Relaxed structures from a DFT study of the ligand transfer F* + B(OCH3)3 → OCH3* + BF(OCH3)2, which hands OCH3 to a top Zn atom (originally bonded to 4 F and 1 O) on fluorinated wurtzite ZnO(10-10), with 11.9 F per nm²

They can include metastable forms and reference structures, such as a clean host or a free molecule. Learned potentials proposed many of the starting structures, and made any amorphous part.

A slab (BC3F32H9O51Zn64), relaxed in r2SCAN+rVV10 with the first 72 atoms held:
160
Lattice="12.232 0 0 -5.4269 10.9622 0 0 0 30" pbc="T T F"
F 7.604 2.604 6
F 3.189 5.344 6
F -1.225 8.085 6
F 6.592 10.825 6
F 5.708 0.108 6.566
F 1.293 2.848 6.566
F 9.11 5.589 6.566
F 4.696 8.329 6.566
Zn 0.763 1.065 7.164
Zn 8.58 3.806 7.164
Zn 4.166 6.546 7.164
Zn -0.249 9.287 7.164
Zn 6.806 1.475 7.353
Zn 2.391 4.216 7.353
Zn -2.023 6.957 7.353
Zn 5.794 9.697 7.353
O 2.419 0.333 7.753
O 10.237 3.073 7.753
O 5.822 5.814 7.753
O 1.407 8.554 7.753
F 8.484 0.379 7.923
F 4.069 3.119 7.923
F -0.345 5.86 7.923
F 7.472 8.6 7.923
O 11.643 0.29 8.563
Zn 10.093 1.431 8.645
O 7.228 3.031 8.563
Zn 5.678 4.171 8.645
O 2.813 5.771 8.563
Zn 1.264 6.912 8.645
O -1.601 8.512 8.563
Zn -3.151 9.652 8.645
Zn 3.641 1.34 8.679
Zn -0.774 4.081 8.679
Zn 7.043 6.822 8.679
Zn 2.629 9.562 8.679
F 5.519 0.695 8.988
F 1.105 3.436 8.988
F 8.922 6.176 8.988
F 4.507 8.917 8.988
Zn 12.2 0.006 10.413
Zn 7.785 2.747 10.413
Zn 3.371 5.487 10.413
Zn -1.044 8.228 10.413
O 9.46 1.704 10.505
O 5.045 4.444 10.505
O 0.63 7.185 10.505
O -3.784 9.925 10.505
O 3.331 1.725 10.573
O -1.083 4.466 10.573
O 6.734 7.206 10.573
O 2.319 9.947 10.573
Zn 6.114 0.017 10.766
Zn 1.699 2.757 10.766
Zn -2.716 5.498 10.766
Zn 5.102 8.238 10.766
Zn 9.171 0.023 11.44
Zn 10.832 2.724 11.447
Zn 4.756 2.763 11.44
Zn 0.342 5.504 11.44
Zn 6.417 5.465 11.447
Zn -4.073 8.244 11.44
Zn 2.002 8.205 11.447
Zn -2.412 10.946 11.447
O 0.27 1.677 11.48
O 6.446 1.766 11.519
O 8.087 4.417 11.48
O 2.031 4.507 11.519
O -2.384 7.247 11.519
O 3.673 7.158 11.48
O -0.742 9.898 11.48
O 5.433 9.988 11.519
O 2.472 0.304 13.337
O 8.655 0.379 13.31
Zn 0.79 1.34 13.348
O 4.242 3.133 13.31
O -0.173 5.854 13.325
Zn 4.229 6.784 13.326
O 1.46 8.518 13.328
O 7.668 8.585 13.32
Zn -0.205 9.573 13.34
Zn 6.983 1.404 13.369
O 10.299 3.021 13.356
Zn 2.558 4.145 13.378
Zn 8.622 4.075 13.358
O 5.921 5.777 13.352
Zn -1.842 6.903 13.379
Zn 6.003 9.623 13.366
Zn 2.913 9.58 14.016
Zn 3.9 1.386 14.06
Zn -0.539 4.128 14.107
Zn 7.396 6.814 14.081
O 5.545 0.356 14.222
O 1.116 3.092 14.222
O 4.548 8.552 14.159
O 11.66 0.342 14.32
O 7.265 3.06 14.317
O 2.84 5.831 14.305
O 9.031 5.783 14.257
O -1.554 8.583 14.309
Zn 9.975 1.362 14.434
Zn 5.601 4.101 14.412
Zn 1.164 6.858 14.398
Zn -3.242 9.596 14.423
F 3.265 2.018 15.844
F 6.734 7.53 15.818
F 2.271 10.136 15.825
F -1.03 4.638 16
Zn 4.856 8.15 16.031
Zn 1.38 2.735 16.116
Zn 0.425 10.943 16.11
Zn 0.053 0.086 16.169
Zn 7.903 2.817 16.18
O 4.979 4.388 16.238
Zn 9.361 5.467 16.229
Zn 3.468 5.565 16.15
Zn -0.938 8.321 16.17
O 9.364 1.576 16.293
O 0.614 7.172 16.255
O -3.817 9.942 16.258
F -2.687 7.396 16.614
F 5.274 9.917 16.788
F 6.266 1.752 16.891
F 1.923 4.477 16.871
O 7.912 4.538 16.885
O 3.648 7.209 17.038
O 0.182 1.725 17.084
O -0.792 9.958 17.071
Zn 4.578 2.847 17.442
Zn 7.959 8.364 17.447
Zn 3.561 10.931 17.403
Zn 0.31 5.686 17.505
Zn 6.306 5.236 17.587
Zn 2.003 7.994 17.588
Zn -2.462 10.682 17.629
Zn 10.739 2.213 17.763
F 3.477 1.504 18.283
F -1.801 5.756 18.308
F 6.883 6.983 18.261
F 2.359 9.746 18.294
F 10.025 0.717 18.827
F 5.404 3.986 18.792
O -0.164 4.263 18.787
F -3.408 9.446 18.805
O 9.863 3.516 18.904
F 1.177 6.818 18.863
H 8.027 2.592 19.043
H 1.457 3.061 19.204
B -1.531 4.647 19.268
C 8.637 3.284 19.621
C 0.768 3.712 19.74
H 8.105 4.226 19.741
H 1.312 4.518 20.232
H 0.216 3.132 20.479
H 8.859 2.852 20.595
O -1.697 5.018 20.585
H -1.842 7.093 20.562
H -0.196 6.462 20.776
C -1.248 6.298 21.021
H -1.378 6.337 22.101

A slab (BC3F32H9O51Zn64), relaxed in r2SCAN+rVV10 with the first 72 atoms held:
160
Lattice="12.232 0 0 -5.4269 10.9622 0 0 0 30" pbc="T T F"
F 7.604 2.604 6
F 3.189 5.344 6
F -1.225 8.085 6
F 6.592 10.825 6
F 5.708 0.108 6.566
F 1.293 2.848 6.566
F 9.11 5.589 6.566
F 4.696 8.329 6.566
Zn 0.763 1.065 7.164
Zn 8.58 3.806 7.164
Zn 4.166 6.546 7.164
Zn -0.249 9.287 7.164
Zn 6.806 1.475 7.353
Zn 2.391 4.216 7.353
Zn -2.023 6.957 7.353
Zn 5.794 9.697 7.353
O 2.419 0.333 7.753
O 10.237 3.073 7.753
O 5.822 5.814 7.753
O 1.407 8.554 7.753
F 8.484 0.379 7.923
F 4.069 3.119 7.923
F -0.345 5.86 7.923
F 7.472 8.6 7.923
O 11.643 0.29 8.563
Zn 10.093 1.431 8.645
O 7.228 3.031 8.563
Zn 5.678 4.171 8.645
O 2.813 5.771 8.563
Zn 1.264 6.912 8.645
O -1.601 8.512 8.563
Zn -3.151 9.652 8.645
Zn 3.641 1.34 8.679
Zn -0.774 4.081 8.679
Zn 7.043 6.822 8.679
Zn 2.629 9.562 8.679
F 5.519 0.695 8.988
F 1.105 3.436 8.988
F 8.922 6.176 8.988
F 4.507 8.917 8.988
Zn 12.2 0.006 10.413
Zn 7.785 2.747 10.413
Zn 3.371 5.487 10.413
Zn -1.044 8.228 10.413
O 9.46 1.704 10.505
O 5.045 4.444 10.505
O 0.63 7.185 10.505
O -3.784 9.925 10.505
O 3.331 1.725 10.573
O -1.083 4.466 10.573
O 6.734 7.206 10.573
O 2.319 9.947 10.573
Zn 6.114 0.017 10.766
Zn 1.699 2.757 10.766
Zn -2.716 5.498 10.766
Zn 5.102 8.238 10.766
Zn 9.171 0.023 11.44
Zn 10.832 2.724 11.447
Zn 4.756 2.763 11.44
Zn 0.342 5.504 11.44
Zn 6.417 5.465 11.447
Zn -4.073 8.244 11.44
Zn 2.002 8.205 11.447
Zn -2.412 10.946 11.447
O 0.27 1.677 11.48
O 6.446 1.766 11.519
O 8.087 4.417 11.48
O 2.031 4.507 11.519
O -2.384 7.247 11.519
O 3.673 7.158 11.48
O -0.742 9.898 11.48
O 5.433 9.988 11.519
O 2.472 0.308 13.333
O 8.651 0.382 13.306
O 4.239 3.134 13.311
O -0.164 5.854 13.332
Zn 4.229 6.78 13.325
O 1.462 8.521 13.325
O 7.665 8.576 13.317
Zn -0.201 9.576 13.34
Zn 0.791 1.35 13.351
Zn 6.977 1.404 13.372
O 10.305 3.029 13.362
Zn 2.552 4.145 13.383
Zn 8.622 4.075 13.359
O 5.922 5.773 13.354
Zn -1.835 6.896 13.375
Zn 6.003 9.616 13.358
Zn 2.912 9.583 14.016
Zn 3.894 1.39 14.072
Zn -0.534 4.133 14.125
Zn 7.398 6.807 14.082
O 5.54 0.356 14.229
O 1.114 3.092 14.234
O 4.547 8.551 14.153
O 11.656 0.337 14.298
O 7.264 3.063 14.317
O 2.845 5.831 14.308
O 9.037 5.784 14.26
O -1.553 8.578 14.303
Zn 9.977 1.36 14.425
Zn 5.596 4.099 14.418
Zn 1.172 6.864 14.408
Zn -3.236 9.593 14.397
F 6.744 7.511 15.829
F 2.265 10.143 15.821
F 3.257 2.019 15.852
F -1.018 4.68 16.032
Zn 4.863 8.146 16.017
Zn 0.058 0.052 16.132
Zn 1.379 2.747 16.145
Zn 0.419 10.944 16.122
Zn 7.914 2.816 16.177
O 4.979 4.383 16.25
Zn 9.373 5.462 16.231
Zn 3.457 5.551 16.159
Zn -0.924 8.342 16.155
O -3.806 9.918 16.231
O 9.364 1.563 16.283
O 0.644 7.226 16.256
F -2.636 7.36 16.684
F 1.85 4.531 16.827
F 5.268 9.914 16.784
F 6.286 1.748 16.896
O 7.923 4.541 16.876
O 0.191 1.676 17.054
O 3.701 7.185 17.053
O -0.821 9.973 17.073
Zn 7.975 8.373 17.434
Zn 3.542 10.922 17.393
Zn 4.607 2.851 17.468
Zn 0.269 5.742 17.53
Zn 6.317 5.251 17.578
Zn 2.052 7.963 17.602
Zn -2.488 10.724 17.611
Zn 10.755 2.149 17.748
F 3.51 1.512 18.288
F 6.957 6.97 18.278
F 2.351 9.729 18.29
O -1.463 5.823 18.636
F -0.031 4.02 18.695
F 9.963 0.721 18.841
O 9.98 3.547 18.834
F 5.474 3.98 18.798
F -3.478 9.528 18.793
F 1.284 6.743 18.863
H -1.405 7.879 18.858
H 8.072 2.785 19.004
B -1.271 4.535 19.335
C -1.689 7.005 19.441
C 8.751 3.422 19.566
H 8.3 4.408 19.683
H -2.747 7.067 19.697
H -1.085 6.958 20.342
H 8.938 2.978 20.543
O -1.187 4.659 20.709
H -1.101 2.598 21.067
H 0.407 3.495 21.346
C -0.682 3.543 21.431
H -0.954 3.669 22.477

A slab (BC3F32H9O51Zn64), relaxed in r2SCAN+rVV10 with the first 72 atoms held:
160
Lattice="12.232 0 0 -5.4269 10.9622 0 0 0 30" pbc="T T F"
F 7.604 2.604 6
F 3.189 5.344 6
F -1.225 8.085 6
F 6.592 10.825 6
F 5.708 0.108 6.566
F 1.293 2.848 6.566
F 9.11 5.589 6.566
F 4.696 8.329 6.566
Zn 0.763 1.065 7.164
Zn 8.58 3.806 7.164
Zn 4.166 6.546 7.164
Zn -0.249 9.287 7.164
Zn 6.806 1.475 7.353
Zn 2.391 4.216 7.353
Zn -2.023 6.957 7.353
Zn 5.794 9.697 7.353
O 2.419 0.333 7.753
O 10.237 3.073 7.753
O 5.822 5.814 7.753
O 1.407 8.554 7.753
F 8.484 0.379 7.923
F 4.069 3.119 7.923
F -0.345 5.86 7.923
F 7.472 8.6 7.923
O 11.643 0.29 8.563
Zn 10.093 1.431 8.645
O 7.228 3.031 8.563
Zn 5.678 4.171 8.645
O 2.813 5.771 8.563
Zn 1.264 6.912 8.645
O -1.601 8.512 8.563
Zn -3.151 9.652 8.645
Zn 3.641 1.34 8.679
Zn -0.774 4.081 8.679
Zn 7.043 6.822 8.679
Zn 2.629 9.562 8.679
F 5.519 0.695 8.988
F 1.105 3.436 8.988
F 8.922 6.176 8.988
F 4.507 8.917 8.988
Zn 12.2 0.006 10.413
Zn 7.785 2.747 10.413
Zn 3.371 5.487 10.413
Zn -1.044 8.228 10.413
O 9.46 1.704 10.505
O 5.045 4.444 10.505
O 0.63 7.185 10.505
O -3.784 9.925 10.505
O 3.331 1.725 10.573
O -1.083 4.466 10.573
O 6.734 7.206 10.573
O 2.319 9.947 10.573
Zn 6.114 0.017 10.766
Zn 1.699 2.757 10.766
Zn -2.716 5.498 10.766
Zn 5.102 8.238 10.766
Zn 9.171 0.023 11.44
Zn 10.832 2.724 11.447
Zn 4.756 2.763 11.44
Zn 0.342 5.504 11.44
Zn 6.417 5.465 11.447
Zn -4.073 8.244 11.44
Zn 2.002 8.205 11.447
Zn -2.412 10.946 11.447
O 0.27 1.677 11.48
O 6.446 1.766 11.519
O 8.087 4.417 11.48
O 2.031 4.507 11.519
O -2.384 7.247 11.519
O 3.673 7.158 11.48
O -0.742 9.898 11.48
O 5.433 9.988 11.519
O 2.472 0.309 13.333
O 8.65 0.383 13.306
O 4.24 3.134 13.311
O -0.164 5.855 13.332
Zn 4.229 6.779 13.325
O 1.461 8.523 13.324
O 7.665 8.575 13.317
Zn -0.202 9.577 13.34
Zn 0.79 1.35 13.351
Zn 6.977 1.406 13.373
O 10.305 3.029 13.361
Zn 2.552 4.146 13.383
Zn 8.621 4.074 13.36
O 5.922 5.772 13.355
Zn -1.836 6.895 13.376
Zn 6.003 9.615 13.358
Zn 2.913 9.584 14.014
Zn 3.893 1.392 14.072
Zn -0.534 4.133 14.123
Zn 7.4 6.805 14.081
O 5.539 0.357 14.23
O 1.115 3.093 14.234
O 4.546 8.55 14.152
O 11.655 0.338 14.297
O 7.264 3.063 14.321
O 2.843 5.831 14.308
O 9.038 5.781 14.263
O -1.554 8.578 14.303
Zn 9.975 1.362 14.427
Zn 5.596 4.099 14.421
Zn 1.171 6.866 14.405
Zn -3.237 9.593 14.395
F 6.745 7.514 15.826
F 2.261 10.139 15.82
F 3.254 2.019 15.853
F -1.015 4.679 16.03
Zn 4.863 8.143 16.015
Zn 0.056 0.054 16.132
Zn 1.376 2.749 16.145
Zn 0.416 10.946 16.122
Zn 7.912 2.82 16.185
Zn 9.374 5.455 16.235
Zn 3.454 5.551 16.159
Zn -0.928 8.344 16.155
O -3.806 9.921 16.229
O 9.361 1.566 16.283
O 4.976 4.384 16.251
O 0.646 7.232 16.254
F -2.639 7.356 16.681
F 1.843 4.536 16.832
F 5.266 9.913 16.775
F 6.282 1.75 16.899
O 7.916 4.546 16.882
O 0.187 1.679 17.051
O 3.7 7.185 17.054
O -0.822 9.974 17.075
Zn 7.971 8.378 17.428
Zn 3.54 10.922 17.388
Zn 4.604 2.853 17.471
Zn 0.271 5.749 17.527
Zn 6.311 5.255 17.584
Zn 2.052 7.974 17.589
Zn -2.489 10.727 17.611
Zn 10.754 2.146 17.758
F 3.507 1.515 18.291
F 6.948 6.978 18.276
F 2.346 9.734 18.289
O -1.427 5.806 18.629
F -0.032 4.004 18.704
F 9.973 0.707 18.832
O 9.95 3.557 18.819
F 5.46 3.99 18.802
F -3.477 9.527 18.791
F 1.284 6.761 18.866
H -1.449 7.858 18.892
H 8.08 2.722 19.039
B -1.274 4.488 19.34
C -1.797 6.962 19.404
H -2.883 6.999 19.508
C 8.765 3.348 19.607
H 8.29 4.31 19.799
H -1.341 6.92 20.39
H 9.023 2.86 20.544
O -1.242 4.521 20.72
H 0.504 5.676 20.829
C -0.042 4.908 21.382
H 0.612 4.043 21.511
H -0.314 5.296 22.363

A slab (CF31H3O49Zn64), relaxed in r2SCAN+rVV10 with the first 72 atoms held:
148
Lattice="12.232 0 0 -5.4269 10.9622 0 0 0 30" pbc="T T F"
F 7.604 2.604 6
F 3.189 5.344 6
F -1.225 8.085 6
F 6.592 10.825 6
F 5.708 0.108 6.566
F 1.293 2.848 6.566
F 9.11 5.589 6.566
F 4.696 8.329 6.566
Zn 0.763 1.065 7.164
Zn 8.58 3.806 7.164
Zn 4.166 6.546 7.164
Zn -0.249 9.287 7.164
Zn 6.806 1.475 7.353
Zn 2.391 4.216 7.353
Zn -2.023 6.957 7.353
Zn 5.794 9.697 7.353
O 2.419 0.333 7.753
O 10.237 3.073 7.753
O 5.822 5.814 7.753
O 1.407 8.554 7.753
F 8.484 0.379 7.923
F 4.069 3.119 7.923
F -0.345 5.86 7.923
F 7.472 8.6 7.923
O 11.643 0.29 8.563
Zn 10.093 1.431 8.645
O 7.228 3.031 8.563
Zn 5.678 4.171 8.645
O 2.813 5.771 8.563
Zn 1.264 6.912 8.645
O -1.601 8.512 8.563
Zn -3.151 9.652 8.645
Zn 3.641 1.34 8.679
Zn -0.774 4.081 8.679
Zn 7.043 6.822 8.679
Zn 2.629 9.562 8.679
F 5.519 0.695 8.988
F 1.105 3.436 8.988
F 8.922 6.176 8.988
F 4.507 8.917 8.988
Zn 12.2 0.006 10.413
Zn 7.785 2.747 10.413
Zn 3.371 5.487 10.413
Zn -1.044 8.228 10.413
O 9.46 1.704 10.505
O 5.045 4.444 10.505
O 0.63 7.185 10.505
O -3.784 9.925 10.505
O 3.331 1.725 10.573
O -1.083 4.466 10.573
O 6.734 7.206 10.573
O 2.319 9.947 10.573
Zn 6.114 0.017 10.766
Zn 1.699 2.757 10.766
Zn -2.716 5.498 10.766
Zn 5.102 8.238 10.766
Zn 9.171 0.023 11.44
Zn 10.832 2.724 11.447
Zn 4.756 2.763 11.44
Zn 0.342 5.504 11.44
Zn 6.417 5.465 11.447
Zn -4.073 8.244 11.44
Zn 2.002 8.205 11.447
Zn -2.412 10.946 11.447
O 0.27 1.677 11.48
O 6.446 1.766 11.519
O 8.087 4.417 11.48
O 2.031 4.507 11.519
O -2.384 7.247 11.519
O 3.673 7.158 11.48
O -0.742 9.898 11.48
O 5.433 9.988 11.519
O 2.485 0.292 13.343
O 8.659 0.389 13.305
Zn 0.799 1.318 13.344
O 10.289 3.03 13.329
O 4.253 3.13 13.308
O 5.893 5.787 13.346
O -0.168 5.879 13.3
Zn 4.206 6.815 13.349
O 1.463 8.517 13.342
O 7.654 8.599 13.315
Zn -0.223 9.548 13.348
Zn 6.983 1.41 13.375
Zn 8.614 4.079 13.356
Zn 2.583 4.157 13.37
Zn -1.857 6.884 13.384
Zn 5.979 9.627 13.378
Zn -0.486 4.105 13.99
Zn 2.895 9.602 14.048
Zn 3.91 1.383 14.057
Zn 7.339 6.846 14.082
O 5.545 0.341 14.212
O 1.149 3.077 14.187
O 4.534 8.569 14.214
O 11.678 0.333 14.339
O 7.251 3.08 14.325
O 2.847 5.822 14.334
O 8.97 5.807 14.263
O -1.577 8.557 14.338
Zn 9.998 1.366 14.412
Zn 5.579 4.12 14.418
Zn 1.164 6.848 14.42
Zn -3.255 9.593 14.427
F 3.303 2.064 15.834
F -1.05 4.712 15.775
F 6.715 7.551 15.843
F 2.307 10.265 15.832
Zn 1.418 2.736 16.089
Zn 4.828 8.21 16.11
Zn 0.43 10.923 16.104
Zn 0.073 0.1 16.209
O 9.426 1.667 16.248
Zn 7.875 2.804 16.177
Zn 9.339 5.392 16.176
Zn 3.465 5.553 16.194
Zn -0.934 8.281 16.185
O 5.012 4.405 16.264
O 0.61 7.133 16.271
O -3.813 9.9 16.276
F 6.264 1.741 16.878
F 1.847 4.5 16.896
F -2.543 7.216 16.888
F 5.274 9.976 16.895
O 0.18 1.774 17.047
O 8.029 4.448 17.063
O 3.626 7.204 17.07
O -0.774 9.927 17.069
Zn 9.045 0.131 17.479
Zn 4.598 2.839 17.461
Zn 0.156 5.595 17.484
Zn 8.011 8.316 17.456
Zn 10.757 2.561 17.602
Zn 6.371 5.182 17.637
Zn 1.968 7.933 17.656
Zn -2.436 10.647 17.653
O -1.167 4.401 18.234
F 3.511 1.467 18.262
F 6.932 6.945 18.268
F 2.529 9.714 18.261
F 9.843 1.302 18.801
F 5.416 3.962 18.813
F 0.993 6.737 18.834
F -3.381 9.413 18.818
H 9.551 4.478 19.649
C -1.605 4.65 19.587
H -1.391 5.684 19.862
H -1.09 3.987 20.285

A slab (BC3F32H9O51Zn64), relaxed in r2SCAN+rVV10 with the first 72 atoms held:
160
Lattice="12.232 0 0 -5.4269 10.9622 0 0 0 30" pbc="T T F"
F 7.604 2.604 6
F 3.189 5.344 6
F -1.225 8.085 6
F 6.592 10.825 6
F 5.708 0.108 6.566
F 1.293 2.848 6.566
F 9.11 5.589 6.566
F 4.696 8.329 6.566
Zn 0.763 1.065 7.164
Zn 8.58 3.806 7.164
Zn 4.166 6.546 7.164
Zn -0.249 9.287 7.164
Zn 6.806 1.475 7.353
Zn 2.391 4.216 7.353
Zn -2.023 6.957 7.353
Zn 5.794 9.697 7.353
O 2.419 0.333 7.753
O 10.237 3.073 7.753
O 5.822 5.814 7.753
O 1.407 8.554 7.753
F 8.484 0.379 7.923
F 4.069 3.119 7.923
F -0.345 5.86 7.923
F 7.472 8.6 7.923
O 11.643 0.29 8.563
Zn 10.093 1.431 8.645
O 7.228 3.031 8.563
Zn 5.678 4.171 8.645
O 2.813 5.771 8.563
Zn 1.264 6.912 8.645
O -1.601 8.512 8.563
Zn -3.151 9.652 8.645
Zn 3.641 1.34 8.679
Zn -0.774 4.081 8.679
Zn 7.043 6.822 8.679
Zn 2.629 9.562 8.679
F 5.519 0.695 8.988
F 1.105 3.436 8.988
F 8.922 6.176 8.988
F 4.507 8.917 8.988
Zn 12.2 0.006 10.413
Zn 7.785 2.747 10.413
Zn 3.371 5.487 10.413
Zn -1.044 8.228 10.413
O 9.46 1.704 10.505
O 5.045 4.444 10.505
O 0.63 7.185 10.505
O -3.784 9.925 10.505
O 3.331 1.725 10.573
O -1.083 4.466 10.573
O 6.734 7.206 10.573
O 2.319 9.947 10.573
Zn 6.114 0.017 10.766
Zn 1.699 2.757 10.766
Zn -2.716 5.498 10.766
Zn 5.102 8.238 10.766
Zn 9.171 0.023 11.44
Zn 10.832 2.724 11.447
Zn 4.756 2.763 11.44
Zn 0.342 5.504 11.44
Zn 6.417 5.465 11.447
Zn -4.073 8.244 11.44
Zn 2.002 8.205 11.447
Zn -2.412 10.946 11.447
O 0.27 1.677 11.48
O 6.446 1.766 11.519
O 8.087 4.417 11.48
O 2.031 4.507 11.519
O -2.384 7.247 11.519
O 3.673 7.158 11.48
O -0.742 9.898 11.48
O 5.433 9.988 11.519
O 2.472 0.304 13.337
O 8.655 0.379 13.31
Zn 0.79 1.34 13.348
O 4.242 3.133 13.31
O -0.173 5.854 13.325
Zn 4.229 6.784 13.326
O 1.46 8.518 13.328
O 7.668 8.585 13.32
Zn -0.205 9.573 13.34
Zn 6.983 1.404 13.369
O 10.299 3.021 13.356
Zn 2.558 4.145 13.378
Zn 8.622 4.075 13.358
O 5.921 5.777 13.353
Zn -1.842 6.903 13.379
Zn 6.003 9.623 13.366
Zn 2.913 9.58 14.016
Zn 3.9 1.386 14.06
Zn -0.539 4.128 14.107
Zn 7.396 6.814 14.081
O 5.545 0.356 14.222
O 1.116 3.092 14.221
O 4.548 8.552 14.159
O 11.66 0.342 14.32
O 7.265 3.06 14.316
O 2.84 5.831 14.305
O 9.031 5.783 14.257
O -1.554 8.583 14.309
Zn 9.975 1.362 14.434
Zn 5.601 4.101 14.412
Zn 1.164 6.858 14.398
Zn -3.242 9.596 14.423
F 3.265 2.017 15.845
F 6.734 7.53 15.818
F 2.271 10.136 15.825
F -1.03 4.638 16
Zn 4.856 8.15 16.031
Zn 1.38 2.735 16.116
Zn 0.425 10.943 16.11
Zn 0.053 0.086 16.169
Zn 7.904 2.818 16.18
O 4.979 4.387 16.238
Zn 9.361 5.468 16.23
Zn 3.468 5.565 16.15
Zn -0.938 8.321 16.17
O 9.364 1.576 16.293
O 0.614 7.172 16.255
O -3.817 9.942 16.258
F -2.687 7.396 16.614
F 5.274 9.917 16.788
F 6.266 1.752 16.891
F 1.923 4.477 16.872
O 7.911 4.538 16.884
O 3.648 7.208 17.038
O 0.182 1.725 17.084
O -0.792 9.958 17.071
Zn 4.578 2.847 17.442
Zn 7.96 8.365 17.447
Zn 3.561 10.932 17.403
Zn 0.31 5.685 17.505
Zn 6.306 5.236 17.587
Zn 2.003 7.994 17.588
Zn -2.462 10.682 17.628
Zn 10.739 2.213 17.763
F 3.477 1.504 18.284
F -1.8 5.756 18.308
F 6.883 6.983 18.261
F 2.359 9.746 18.294
F 10.024 0.718 18.827
F 5.404 3.987 18.792
O -0.164 4.262 18.787
F -3.407 9.446 18.805
O 9.862 3.516 18.903
F 1.177 6.818 18.863
H 8.021 2.602 19.034
H 1.444 3.043 19.206
B -1.531 4.647 19.268
C 8.637 3.283 19.62
C 0.77 3.712 19.739
H 8.111 4.226 19.753
H 1.33 4.517 20.214
H 0.217 3.151 20.492
H 8.859 2.836 20.587
O -1.698 5.017 20.585
H -1.83 7.093 20.562
H -0.189 6.452 20.782
C -1.243 6.294 21.023
H -1.376 6.334 22.103

A slab (BC3F32H9O51Zn64), relaxed in r2SCAN+rVV10 with the first 72 atoms held:
160
Lattice="12.232 0 0 -5.4269 10.9622 0 0 0 30" pbc="T T F"
F 7.604 2.604 6
F 3.189 5.344 6
F -1.225 8.085 6
F 6.592 10.825 6
F 5.708 0.108 6.566
F 1.293 2.848 6.566
F 9.11 5.589 6.566
F 4.696 8.329 6.566
Zn 0.763 1.065 7.164
Zn 8.58 3.806 7.164
Zn 4.166 6.546 7.164
Zn -0.249 9.287 7.164
Zn 6.806 1.475 7.353
Zn 2.391 4.216 7.353
Zn -2.023 6.957 7.353
Zn 5.794 9.697 7.353
O 2.419 0.333 7.753
O 10.237 3.073 7.753
O 5.822 5.814 7.753
O 1.407 8.554 7.753
F 8.484 0.379 7.923
F 4.069 3.119 7.923
F -0.345 5.86 7.923
F 7.472 8.6 7.923
O 11.643 0.29 8.563
Zn 10.093 1.431 8.645
O 7.228 3.031 8.563
Zn 5.678 4.171 8.645
O 2.813 5.771 8.563
Zn 1.264 6.912 8.645
O -1.601 8.512 8.563
Zn -3.151 9.652 8.645
Zn 3.641 1.34 8.679
Zn -0.774 4.081 8.679
Zn 7.043 6.822 8.679
Zn 2.629 9.562 8.679
F 5.519 0.695 8.988
F 1.105 3.436 8.988
F 8.922 6.176 8.988
F 4.507 8.917 8.988
Zn 12.2 0.006 10.413
Zn 7.785 2.747 10.413
Zn 3.371 5.487 10.413
Zn -1.044 8.228 10.413
O 9.46 1.704 10.505
O 5.045 4.444 10.505
O 0.63 7.185 10.505
O -3.784 9.925 10.505
O 3.331 1.725 10.573
O -1.083 4.466 10.573
O 6.734 7.206 10.573
O 2.319 9.947 10.573
Zn 6.114 0.017 10.766
Zn 1.699 2.757 10.766
Zn -2.716 5.498 10.766
Zn 5.102 8.238 10.766
Zn 9.171 0.023 11.44
Zn 10.832 2.724 11.447
Zn 4.756 2.763 11.44
Zn 0.342 5.504 11.44
Zn 6.417 5.465 11.447
Zn -4.073 8.244 11.44
Zn 2.002 8.205 11.447
Zn -2.412 10.946 11.447
O 0.27 1.677 11.48
O 6.446 1.766 11.519
O 8.087 4.417 11.48
O 2.031 4.507 11.519
O -2.384 7.247 11.519
O 3.673 7.158 11.48
O -0.742 9.898 11.48
O 5.433 9.988 11.519
O 2.487 0.279 13.344
O 8.664 0.391 13.306
Zn 0.807 1.31 13.334
O 10.3 3.046 13.336
O 4.246 3.138 13.307
Zn 8.608 4.068 13.344
O 5.878 5.78 13.339
O -0.153 5.874 13.321
Zn 4.194 6.814 13.35
O 1.474 8.512 13.345
O 7.657 8.607 13.314
Zn -0.212 9.54 13.349
Zn 6.991 1.417 13.372
Zn 2.571 4.166 13.379
Zn -1.838 6.891 13.381
Zn 5.97 9.612 13.376
Zn 3.921 1.376 14.024
Zn -0.491 4.119 14.044
Zn 7.308 6.861 14.063
Zn 2.895 9.604 14.057
O 5.556 0.344 14.188
O 1.139 3.068 14.192
O 8.946 5.819 14.197
O 4.529 8.562 14.232
O 11.67 0.332 14.309
O 7.259 3.078 14.344
O 2.839 5.83 14.341
Zn 10.005 1.374 14.391
Zn 5.579 4.118 14.421
O -1.529 8.537 14.363
Zn -3.209 9.559 14.42
Zn 1.16 6.87 14.464
F 3.357 2.012 15.827
F -1.12 4.772 15.835
F 6.67 7.495 15.842
F 2.288 10.279 15.826
Zn 0.092 0.025 16.137
Zn 1.463 2.651 16.068
Zn 9.22 5.444 16.095
Zn 4.79 8.18 16.135
Zn 0.419 10.943 16.082
O 9.48 1.687 16.246
Zn 7.905 2.803 16.195
Zn 3.444 5.567 16.203
O 5.006 4.423 16.262
O 0.641 7.13 16.336
Zn -0.921 8.259 16.269
O -3.796 9.856 16.254
F -2.64 7.257 16.75
F 1.882 4.422 16.808
F 6.279 1.753 16.886
F 5.311 9.944 16.862
O -0.814 9.971 17.029
O 0.308 1.637 17.067
O 8.02 4.456 17.07
O 3.582 7.199 17.122
Zn 9.11 0.16 17.428
Zn 4.601 2.854 17.447
Zn 0.145 5.512 17.398
Zn 7.998 8.324 17.473
Zn 10.878 2.376 17.63
Zn 6.363 5.199 17.636
Zn -2.472 10.689 17.62
Zn 1.976 7.979 17.79
F 3.515 1.495 18.275
F -0.843 4.087 18.276
F 6.902 6.966 18.28
F 2.717 9.783 18.27
F 9.907 1.237 18.836
F 5.366 4.008 18.819
F -0.916 6.815 18.778
F -3.395 9.457 18.813
O 1.247 6.075 18.995
H 3.17 5.393 19.329
O 0.815 8.299 19.371
H 0.609 10.337 19.446
B 0.245 7.001 19.667
H 1.869 4.25 19.764
C 2.176 5.297 19.769
H -0.862 9.417 19.867
C 0.225 9.464 19.965
H 2.189 5.674 20.791
H -0.388 4.731 20.958
H -1.836 5.753 20.961
O -0.032 6.79 21.003
H 0.5 9.5 21.018
C -0.819 5.658 21.35
H -0.853 5.602 22.437
